Calculated properties

C3 Hf1 Ta2 in Cmcm by PET-OMat-S (machine-learned potential) => enthalpy of formation -0.8 eV atom⁻¹
C40 tungsten silicide by DFT (PBE) => enthalpy of formation -0.3 eV atom⁻¹; vs expt.: WSi2 (I4/mmm): formation enthalpy -91.8 kJ/mol
C2 Hf5 N4 Zr1 in P-3m1 by DFT (PBEsol) => enthalpy of formation -1.7 eV atom⁻¹
Ag1 Au5 Sn6 in P-3m1 by DFT (PBEsol) => enthalpy of formation -0.2 eV atom⁻¹
Pb6C5Ge in Cm by revTPSS (remark: doubtful: it includes the strain energy of another functional's geometry) => enthalpy of formation 1.3 eV atom⁻¹
Pb1 S6 Sn1 Ti2 in P4/mmm by SevenNet-0 (machine-learned potential) => enthalpy of formation -0.8 eV atom⁻¹
palladium monoselenide in P4₂/m by DFT (r2SCAN) => enthalpy of formation -0.4 eV atom⁻¹
Mn1 Ru1 in Cmmm by DFT (PBE) (remark: not the ground state) => enthalpy of formation 0.3 eV atom⁻¹
IrNi3 in Pmm2 by MACE-MPA-0 (machine-learned potential) => enthalpy of formation 0.0 eV atom⁻¹
MoRu2Al in Fm-3m by PW91 => enthalpy of formation -0.3 eV atom⁻¹
La1 O6 Sc2 Y1 in P-3m1 by r2SCAN+rVV10 (remark: doubtful: it includes the strain energy of another functional's geometry) => enthalpy of formation -3.9 eV atom⁻¹
C2 Si1 Sn1 in P-6m2 by rSCAN (remark: doubtful: it includes the strain energy of another functional's geometry) => enthalpy of formation 1.0 eV atom⁻¹
C2 Hf1 Ta3 in P6₃/mmc by revTPSS (remark: doubtful: it includes the strain energy of another functional's geometry) => enthalpy of formation -0.5 eV atom⁻¹
S1 Se1 Te4 Zn6 in C222 by MS2 (remark: doubtful: it includes the strain energy of another functional's geometry) => enthalpy of formation -0.5 eV atom⁻¹
K1 Lu1 O6 Sn2 in P4/mmm by PBE+D3(BJ) => enthalpy of formation -1.9 eV atom⁻¹
C1 Sn7 in Amm2 by MACE-MPA-0 (machine-learned potential) => enthalpy of formation 0.4 eV atom⁻¹